DFT results

When intermetallic Zr6Pd5Zn (No. 2) is calculated with r2SCAN meta-GGA, the ΔEf is -0.56 eV/atom.